Crystal; Case; Theory; Remark; Result
(NH2 + H)/Si(100)-(2×1) (one pair per dimer, all NH2 on one side of the row); "surface N atom (bonded to 2 H and Si, and to Cl of the adsorbate; donating an H bond to N; level with the adsorbate-free surface's top heavy atom) beside intact adsorbed ClF3, surface concentration Γ = 0.85 nm⁻²"; r2SCAN ΔSCF on r2SCAN+rVV10 geometries; at best metastable, as a reacted form is lower; EB(N 1s) (adsorbate-free surface E_vac = 0, calibrated to one experimental line) 403.76 eV
α-cristobalite SiO2(101) slab with single (Q3) silanols at a coverage of 4.9 nm⁻²; "N atom (in a molecule with no bond to the surface; bonded to 2 C and Mo; one of 4 alike) of intact adsorbed Mo(NMe2)4, surface concentration Γ = 0.61 nm⁻²"; r2SCAN ΔSCF on r2SCAN+rVV10 geometries; its lab check passed, but had no case like this; EB(N 1s) (adsorbate-free surface E_vac = 0, calibrated to one experimental line) 403.15 eV
bare (0001)-oriented β-Si3N4 surface; "surface N atom (bonded to 2 Si, and to Ti of the adsorbate; 0.2 Å below the adsorbate-free surface's top heavy atom) beside intact adsorbed Ti(OiPr)4, surface concentration Γ = 0.67 nm⁻²"; PBEsol ΔSCF on r2SCAN+rVV10 geometries; "its lab check passed, but had no case like this; the surface is metastable, as it has a lower form"; "EB(N 1s) (adsorbate-free surface E_vac = 0, calibrated to one experimental line) 402.65 eV; N 1s BE shift from the substrate signal -0.16 eV"
hydroxylated monoclinic HfO2(-111), with 2.3 terminal OH and 2.3 bridging OH per nm²; "N atom (in C12H30N4W; bonded to C and W, and to Hf of the surface) of reacted W(NtBu)2(NMe2)2 (turned into C12H31N4OW (with OH from the slab, on Hf and O)), coverage 0.57 per nm²"; r2SCAN ΔSCF on r2SCAN+rVV10 geometries; "its lab check passed, but had no case like this; other products may be lower"; EB(N 1s) (adsorbate-free surface E_vac = 0, calibrated to one experimental line) 401.75 eV